formula & space group & case & functional & theoretical smallest direct gap [eV] & experimental value \\
\hline
2H-lead diiodide & - & biaxially strained by -0.75% in the (0001) plane & PBE0 & 3.511 & unstrained PbI2 (hexagonal, P-3m1): band gap 2.32 eV (298 K) \\
titania & #137 & pressure: 2 GPa & DFT (PBE) & 2.497 & TiO2 (anatase, I41/amd) at ambient pressure: smallest direct gap 3.5 eV \\